When polar orthorhombic HfO2 whose cation sites are 6.25% La and 6.25% Al, with 3.12% of the O sites vacant to compensate (zero stress, one Hf28La2Al2O62 special quasirandom structure (SQS)) is calculated with PBEsol (remark: the polar phase is strongly distorted), the average clamped static dielectric constant is 25.6, the static dielectric constant along the long a axis at fixed strain is 20.4, the constant-strain static dielectric constant, b-axis component is 25.9 and the low-frequency dielectric constant along [001], the polar axis, at constant strain is 30.4.